Manganese substituting for hafnium (Mn_Hf) in tetragonal HfSiO4 (space group I4_1/amd) (net spin 4 μB at charge -1 and 5 μB at charge -2) was studied in DD-r2SCAN (remark: such values missed their lab check), where its E_rel (q = -1, from the q = -2 geometry) equals 1.29 eV, its S (q = -1, from the q = -2 geometry) equals 32, its effective phonon energy at charge -1, -1/-2 configuration coordinate equals 34 meV, its E_rel (q = -2, from the q = -1 geometry) equals 1.51 eV, its S (q = -2, from the q = -1 geometry) equals 40 and its effective phonon energy at charge -2, -1/-2 configuration coordinate equals 32 meV.
Within DFT (r2SCAN), Cu_Co at the CSL interface between B20-type CoSi(001) and WC-type TaN(0001) with Ta termination of the TaN (most stable site, one solute atom per 1.54 nm², matched at 8:21 surface cells, rotated by 0°, TaN strained by -0.5% and -1.5%) (remark: an idealized interface, with no sites tried inside the TaN; r2SCAN probably overstates its magnetism; the host has moments that may be an artifact; the interface was relaxed in a higher electronic state) is found to have a shortest Cu–Si interatomic distance involving the solute of 2.41 Å, a shortest Cu–Co interatomic distance involving the solute of 2.52 Å, a shortest Cu–Ta interatomic distance involving the solute of 2.96 Å, a Q_Bader(Cu solute) of -0.05 e and a volume of the Voronoi polyhedron around the Cu solute of 13.0 Å³.
Within HSE06 ΔSCF on r2SCAN+rVV10 geometries, an N atom (bonded to 2 C and Hf) of intact adsorbed Hf(NMe2)4 on AlN(10-10) with one NH2 on each surface Al atom and one H on each surface N atom (coverage 1.08 per nm²) (remark: not checked against measurements) is found to have a N 1s BE shift from N attached to 2 C and one Hf in TDMAHf vapor of -1.75 eV.
Within r2SCAN with HSE06 band edges, the gold interstitial (Au_i) in corundum-type Ga2O3 (remark: a lower state may be missing; spin-orbit coupling matters here, and is left out; less sure for a partly filled d or f shell; an unsure finite-size correction; the host's gap may be too narrow; the guest may have taken a host atom's site) is found to have a (5+/4+) thermodynamic transition level above the valence band edge of 1.12 eV, a (5+/4+) thermodynamic transition level below the conduction band edge of 3.51 eV, a (4+/3+) thermodynamic transition level above the valence band edge of 1.66 eV and a (4+/3+) thermodynamic transition level below the conduction band edge of 2.98 eV.